Computed values

## single Mg atom adsorbed on monolayer 1T-HfS2
GGA-PBEsol results
remark: the same calculation in r2SCAN+rVV10 missed its lab check on metal adatoms
adsorption energy from the free atom (negative if bound): -1.750 eV